{"compound": "hexagonal lanthanum sesquioxide", "lab value": "band gap = 6.0 eV (indirect, approximate)", "method": "r²SCAN", "calculated band gap [eV]": 4.2}
{"compound": "monoclinic Hf2MnS3Se3", "space_group": "Cm", "method": "HISS", "calculated band gap [eV]": 0.2}
{"compound": "monoclinic BaHg2", "space_group": "C2/c", "system": "in the BaZn2 lattice", "method": "r²SCAN", "calculated band gap [eV]": 0.0}
{"compound": "CaIrInSn", "space_group": "Cmc21", "system": "at 2 GPa", "method": "HISS", "calculated band gap [eV]": 0.0}
{"compound": "Ti10TaNb", "space_group": "C2/m", "system": "+1.2% biaxial strain in the (001) plane", "method": "HSE12s", "calculated band gap [eV]": 0.0}
{"compound": "monoclinic HfS2Se2Sn", "space_group": "C2/m", "method": "vdW-DF3-opt2", "calculated band gap [eV]": 0.0}
{"compound": "UPd2Sn2", "space_group": "I4/mmm", "method": "r²SCAN", "calculated band gap [eV]": 0.0}
{"compound": "In7P4As3", "space_group": "R3m", "system": "R3m order with 14% unlike pairs", "method": "GGA-PBEsol", "calculated band gap [eV]": 0.0}